Computed values

HISS run on MgO, magnesium-site boron, net spin 0 μB at charge +1 and 1 μB at charge 0 (remark: from an extrapolated curve; such values missed their lab check) finished: Franck–Condon relaxation energy in charge state 0 after a vertical transition from charge state +1 = 2.05 eV, S (q = 0, from the q = +1 geometry) = 25
HSE06 run on ordered Hf0.5Zr0.5O2 (Pc, No. 7), vacancy–yttrium defect pair (V_O–Y_Zr), on the O site with 1 Hf + 2 Zr neighbours at a mean 2.11 Å, net spin 1 μB at charge -2 and 0 μB at charge -3 (remark: one charge is never the lowest (negative U); the pair isn't bound at some charges; such values missed their lab check) finished: Franck–Condon relaxation energy in charge state -2 after a vertical transition from charge state -3 = 0.91 eV, S (q = -2, from the q = -3 geometry) = 36, effective phonon energy ħΩ in charge state -2, along the -2/-3 configuration coordinate = 19 meV, Franck–Condon relaxation energy in charge state -3 after a vertical transition from charge state -2 = 0.76 eV, S (q = -3, from the q = -2 geometry) = 27, effective phonon energy ħΩ in charge state -3, along the -2/-3 configuration coordinate = 20 meV
r2SCAN run on 4H-SiC (P63mc), P on C's site next to interstitial C, on the quasi-cubic site of C, net spin 1 μB at charge +2 and 0 μB at charge +1, in a metastable form at charge +1 (remark: the pair isn't bound at some charges; such values missed their lab check) finished: Franck–Condon relaxation energy in charge state +2 after a vertical transition from charge state +1 = 0.59 eV, S (q = +2, from the q = +1 geometry) = 13, effective phonon energy ħΩ in charge state +2, along the +2/+1 configuration coordinate = 39 meV, Franck–Condon relaxation energy in charge state +1 after a vertical transition from charge state +2 = 0.45 eV, S (q = +1, from the q = +2 geometry) = 9.0, effective phonon energy ħΩ in charge state +1, along the +2/+1 configuration coordinate = 44 meV
HISS run on baddeleyite-type HfO2, tantalum–barium defect pair (Ta_Hf–Ba_Hf), net spin 0 μB at charge +1 and 1 μB at charge 0 (remark: a lower electronic state was found; one charge is never the lowest (negative U); such values missed their lab check) finished: Franck–Condon relaxation energy in charge state +1 after a vertical transition from charge state 0 = 2.79 eV, S (q = +1, from the q = 0 geometry) = 52, effective phonon energy ħΩ in charge state +1, along the +1/0 configuration coordinate = 52 meV, Franck–Condon relaxation energy in charge state 0 after a vertical transition from charge state +1 = 4.41 eV, S (q = 0, from the q = +1 geometry) = 130, effective phonon energy ħΩ in charge state 0, along the +1/0 configuration coordinate = 33 meV
DD-r²SCAN run on monoclinic ZrO2, oxygen-site selenium, on the O site with 3 Zr neighbours at a mean 2.09 Å, net spin 0 μB at charge 0 and 1 μB at charge -1 (remark: such values missed their lab check) finished: Franck–Condon relaxation energy in charge state 0 after a vertical transition from charge state -1 = 0.90 eV, S (q = 0, from the q = -1 geometry) = 19, effective phonon energy ħΩ in charge state 0, along the 0/-1 configuration coordinate = 39 meV, effective phonon energy ħΩ in charge state -1, along the 0/-1 configuration coordinate = 35 meV
r2SCAN run on tetragonal TiSrO3 (I4/mcm, No. 140), titanium-site osmium, net spin 1 μB at charge +3 and 2 μB at charge +2 (remark: depends on the cell's size; may include a distortion of the host itself; such values missed their lab check) finished: Franck–Condon relaxation energy in charge state +3 after a vertical transition from charge state +2 = 0.69 eV, S (q = +3, from the q = +2 geometry) = 14, effective phonon energy ħΩ in charge state +3, along the +3/+2 configuration coordinate = 36 meV, Franck–Condon relaxation energy in charge state +2 after a vertical transition from charge state +3 = 0.72 eV, S (q = +2, from the q = +3 geometry) = 14, effective phonon energy ħΩ in charge state +2, along the +3/+2 configuration coordinate = 37 meV
HISS run on zinc-blende CdTe (F-43m), Ti on Cd's site, net spin 1 μB at charge +1 and 2 μB at charge 0 (remark: such values missed their lab check) finished: Franck–Condon relaxation energy in charge state +1 after a vertical transition from charge state 0 = 0.31 eV, S (q = +1, from the q = 0 geometry) = 20, effective phonon energy ħΩ in charge state +1, along the +1/0 configuration coordinate = 14 meV, Franck–Condon relaxation energy in charge state 0 after a vertical transition from charge state +1 = 0.31 eV, S (q = 0, from the q = +1 geometry) = 21, effective phonon energy ħΩ in charge state 0, along the +1/0 configuration coordinate = 14 meV
HSE06 run on ZnO, zinc-site vanadium, net spin 1 μB at charge +2 and 2 μB at charge +1 (remark: such values missed their lab check) finished: Franck–Condon relaxation energy in charge state +2 after a vertical transition from charge state +1 = 1.11 eV, S (q = +2, from the q = +1 geometry) = 19, effective phonon energy ħΩ in charge state +2, along the +2/+1 configuration coordinate = 55 meV, Franck–Condon relaxation energy in charge state +1 after a vertical transition from charge state +2 = 1.16 eV, S (q = +1, from the q = +2 geometry) = 21, effective phonon energy ħΩ in charge state +1, along the +2/+1 configuration coordinate = 53 meV
r2SCAN run on Si, tin–selenium defect pair (Sn_Si–Se_Si), net spin 1 μB at charge +1 and 0 μB at charge 0 (remark: such values missed their lab check) finished: Franck–Condon relaxation energy in charge state +1 after a vertical transition from charge state 0 = 0.01 eV, S (q = +1, from the q = 0 geometry) = 0.43, effective phonon energy ħΩ in charge state +1, along the +1/0 configuration coordinate = 33 meV, Franck–Condon relaxation energy in charge state 0 after a vertical transition from charge state +1 = 0.01 eV, S (q = 0, from the q = +1 geometry) = 0.42, effective phonon energy ħΩ in charge state 0, along the +1/0 configuration coordinate = 32 meV
DD-r²SCAN run on AlN, vacancy–boron defect pair (V_N–B_Al), net spin 1 μB at charge 0 and 0 μB at charge -1 (remark: a lower electronic state was found; such values missed their lab check) finished: Franck–Condon relaxation energy in charge state 0 after a vertical transition from charge state -1 = 1.81 eV, Franck–Condon relaxation energy in charge state -1 after a vertical transition from charge state 0 = 1.50 eV
r2SCAN run on InP, indium-site ruthenium, net spin 0 μB at charge +1 and 1 μB at charge 0 (remark: such values missed their lab check) finished: Franck–Condon relaxation energy in charge state +1 after a vertical transition from charge state 0 = 0.16 eV, S (q = +1, from the q = 0 geometry) = 9.8, effective phonon energy ħΩ in charge state +1, along the +1/0 configuration coordinate = 14 meV, Franck–Condon relaxation energy in charge state 0 after a vertical transition from charge state +1 = 0.16 eV, S (q = 0, from the q = +1 geometry) = 9.7, effective phonon energy ħΩ in charge state 0, along the +1/0 configuration coordinate = 14 meV
HSE06 run on Si2N2O (Cmc21, No. 36), nitrogen antisite on the oxygen site, net spin 1 μB at charge 0 and 0 μB at charge -1 (remark: such values missed their lab check) finished: Franck–Condon relaxation energy in charge state 0 after a vertical transition from charge state -1 = 1.06 eV, S (q = 0, from the q = -1 geometry) = 17, effective phonon energy ħΩ in charge state 0, along the 0/-1 configuration coordinate = 55 meV, Franck–Condon relaxation energy in charge state -1 after a vertical transition from charge state 0 = 1.11 eV, S (q = -1, from the q = 0 geometry) = 18, effective phonon energy ħΩ in charge state -1, along the 0/-1 configuration coordinate = 54 meV
HISS run on ZnGaInO4 (P2/m, No. 10), lithium–aluminum defect pair (Li_Zn–Al_Zn), with its cations ordered, net spin 1 μB at charge +1 and 0 μB at charge 0 (remark: from an extrapolated curve; such values missed their lab check) finished: Franck–Condon relaxation energy in charge state +1 after a vertical transition from charge state 0 = 1.55 eV, S (q = +1, from the q = 0 geometry) = 53
r2SCAN run on corundum (Al2O3), vacancy–carbon defect pair (V_O–C_Al), net spin 0 μB at charge +3 and 1 μB at charge +2, in a metastable form at charge +2 (remark: it has rearranged away from the named sites; one charge is never the lowest (negative U); an unsure charge correction; such values missed their lab check) finished: Franck–Condon relaxation energy in charge state +3 after a vertical transition from charge state +2 = 1.73 eV, S (q = +3, from the q = +2 geometry) = 27, effective phonon energy ħΩ in charge state +3, along the +3/+2 configuration coordinate = 57 meV, Franck–Condon relaxation energy in charge state +2 after a vertical transition from charge state +3 = 1.64 eV, S (q = +2, from the q = +3 geometry) = 26, effective phonon energy ħΩ in charge state +2, along the +3/+2 configuration coordinate = 57 meV
HISS run on Ge, gallium–aluminum defect pair (Ga_Ge–Al_Ge), net spin 1 μB at charge -1 and 0 μB at charge -2 (remark: the pair isn't bound at some charges; from an extrapolated curve; such values missed their lab check) finished: Franck–Condon relaxation energy in charge state -1 after a vertical transition from charge state -2 = 0.17 eV, S (q = -1, from the q = -2 geometry) = 9.8
HISS run on β-Ga2O3 (C2/m, No. 12), oxygen-site selenium, on the O site with 3 Ga neighbours at a mean 1.91 Å, net spin 1 μB at charge +3 and 0 μB at charge +2 (remark: one charge is never the lowest (negative U); such values missed their lab check) finished: Franck–Condon relaxation energy in charge state +3 after a vertical transition from charge state +2 = 1.15 eV, S (q = +3, from the q = +2 geometry) = 38, effective phonon energy ħΩ in charge state +3, along the +3/+2 configuration coordinate = 25 meV, Franck–Condon relaxation energy in charge state +2 after a vertical transition from charge state +3 = 1.32 eV, S (q = +2, from the q = +3 geometry) = 40, effective phonon energy ħΩ in charge state +2, along the +3/+2 configuration coordinate = 28 meV
HISS run on C (Fd-3m, No. 227), selenium substitutional, net spin 0 μB at charge 0 and 1 μB at charge -1, in a metastable form at charge 0 (remark: such values missed their lab check) finished: Franck–Condon relaxation energy in charge state 0 after a vertical transition from charge state -1 = 0.44 eV, S (q = 0, from the q = -1 geometry) = 5.5, effective phonon energy ħΩ in charge state 0, along the 0/-1 configuration coordinate = 79 meV, Franck–Condon relaxation energy in charge state -1 after a vertical transition from charge state 0 = 0.25 eV, S (q = -1, from the q = 0 geometry) = 4.2, effective phonon energy ħΩ in charge state -1, along the 0/-1 configuration coordinate = 59 meV
HISS run on bromellite (BeO), oxygen-site fluorine, net spin 1 μB at charge -2 and 0 μB at charge -3, in a metastable form at charge -3 (remark: one charge is never the lowest (negative U); such values missed their lab check) finished: Franck–Condon relaxation energy in charge state -2 after a vertical transition from charge state -3 = 1.74 eV, S (q = -2, from the q = -3 geometry) = 33, effective phonon energy ħΩ in charge state -2, along the -2/-3 configuration coordinate = 46 meV, Franck–Condon relaxation energy in charge state -3 after a vertical transition from charge state -2 = 2.11 eV, S (q = -3, from the q = -2 geometry) = 35, effective phonon energy ħΩ in charge state -3, along the -2/-3 configuration coordinate = 54 meV
HISS run on α-quartz SiO2 (P3221), C on O's site next to F on O's site, net spin 0 μB at charge +1 and 1 μB at charge 0 (remark: such values missed their lab check) finished: Franck–Condon relaxation energy in charge state +1 after a vertical transition from charge state 0 = 1.21 eV, S (q = +1, from the q = 0 geometry) = 26, effective phonon energy ħΩ in charge state +1, along the +1/0 configuration coordinate = 37 meV, Franck–Condon relaxation energy in charge state 0 after a vertical transition from charge state +1 = 1.35 eV, S (q = 0, from the q = +1 geometry) = 27, effective phonon energy ħΩ in charge state 0, along the +1/0 configuration coordinate = 42 meV
HISS run on bixbyite In2O3, indium-site rhodium, on the In site with 6 O neighbours at a mean 2.18 Å, net spin 1 μB at charge +1 and 0 μB at charge 0 (remark: such values missed their lab check) finished: Franck–Condon relaxation energy in charge state +1 after a vertical transition from charge state 0 = 0.75 eV, S (q = +1, from the q = 0 geometry) = 13, effective phonon energy ħΩ in charge state +1, along the +1/0 configuration coordinate = 51 meV, Franck–Condon relaxation energy in charge state 0 after a vertical transition from charge state +1 = 0.79 eV, S (q = 0, from the q = +1 geometry) = 15, effective phonon energy ħΩ in charge state 0, along the +1/0 configuration coordinate = 50 meV
HISS run on beta-Si3N4 (P63/m, No. 176), phosphorus–germanium defect pair (P_Si–Ge_Si), net spin 0 μB at charge -1 and 1 μB at charge -2, in a metastable form at charge -2 (remark: it has rearranged away from the named sites; one charge is never the lowest (negative U); such values missed their lab check) finished: Franck–Condon relaxation energy in charge state -1 after a vertical transition from charge state -2 = 1.67 eV, S (q = -1, from the q = -2 geometry) = 36, effective phonon energy ħΩ in charge state -1, along the -1/-2 configuration coordinate = 42 meV, effective phonon energy ħΩ in charge state -2, along the -1/-2 configuration coordinate = 41 meV, spectral width of the emission at T = 0 K (h⁺ capture, initial q = -2) = 0.68 eV
DD-r²SCAN run on GaN, vacancy–cadmium defect pair (V_Ga–Cd_Ga), net spin 2 μB at charge +2 and 1 μB at charge +1 (remark: the same atoms are lower as another defect; such values missed their lab check) finished: Franck–Condon relaxation energy in charge state +2 after a vertical transition from charge state +1 = 0.70 eV, S (q = +2, from the q = +1 geometry) = 18, effective phonon energy ħΩ in charge state +2, along the +2/+1 configuration coordinate = 34 meV, Franck–Condon relaxation energy in charge state +1 after a vertical transition from charge state +2 = 0.68 eV, S (q = +1, from the q = +2 geometry) = 18, effective phonon energy ħΩ in charge state +1, along the +2/+1 configuration coordinate = 34 meV
HSE06 run on anatase TiO2 (I41/amd, No. 141), titanium-site vanadium, net spin 1 μB at charge 0 and 2 μB at charge -1 (remark: such values missed their lab check) finished: Franck–Condon relaxation energy in charge state 0 after a vertical transition from charge state -1 = 0.96 eV, S (q = 0, from the q = -1 geometry) = 16, effective phonon energy ħΩ in charge state 0, along the 0/-1 configuration coordinate = 52 meV, Franck–Condon relaxation energy in charge state -1 after a vertical transition from charge state 0 = 0.99 eV, S (q = -1, from the q = 0 geometry) = 17, effective phonon energy ħΩ in charge state -1, along the 0/-1 configuration coordinate = 52 meV
HISS run on cubic Y2O3, yttrium-site tin, on the Y site with 6 O neighbours at a mean 2.28 Å, net spin 0 μB at charge -1 and 1 μB at charge -2 (remark: one charge is never the lowest (negative U); such values missed their lab check) finished: Franck–Condon relaxation energy in charge state -1 after a vertical transition from charge state -2 = 1.57 eV, S (q = -1, from the q = -2 geometry) = 56, effective phonon energy ħΩ in charge state -1, along the -1/-2 configuration coordinate = 24 meV, effective phonon energy ħΩ in charge state -2, along the -1/-2 configuration coordinate = 18 meV
HISS run on GaAs, hydrogen–sulfur defect pair (H_i–S_As), net spin 0 μB at charge +2 and 1 μB at charge +1, in a metastable form at charge +1 (remark: one charge is never the lowest (negative U); the pair isn't bound at some charges; such values missed their lab check) finished: Franck–Condon relaxation energy in charge state +2 after a vertical transition from charge state +1 = 0.50 eV, S (q = +2, from the q = +1 geometry) = 21, effective phonon energy ħΩ in charge state +2, along the +2/+1 configuration coordinate = 24 meV, Franck–Condon relaxation energy in charge state +1 after a vertical transition from charge state +2 = 0.38 eV, S (q = +1, from the q = +2 geometry) = 19, effective phonon energy ħΩ in charge state +1, along the +2/+1 configuration coordinate = 19 meV
HSE06 run on cubic BAs (F-43m), Ir on B's site (remark: unreliable, as a larger cell changes the relaxation energy greatly) finished: relaxation energy for electron capture in charge state +1 = 0.33 eV, average phonon energy for electron capture in charge state +1 = 33 meV
HISS run on zircon (ZrSiO4), oxygen-site nitrogen, net spin 1 μB at charge +4 and 2 μB at charge +3 (remark: it has rearranged away from the named sites; the same atoms are lower as another defect; one charge is never the lowest (negative U); such values missed their lab check) finished: Franck–Condon relaxation energy in charge state +4 after a vertical transition from charge state +3 = 4.58 eV, Franck–Condon relaxation energy in charge state +3 after a vertical transition from charge state +4 = 0.50 eV
DD-RSH-CAM run on zinc-blende BP (F-43m, No. 216), boron-site gold (remark: unreliable, as a larger cell changes the relaxation energy greatly) finished: lattice relaxation energy for hole capture by the -1 charge state = 0.10 eV, average phonon energy for hole capture in charge state -1 = 83 meV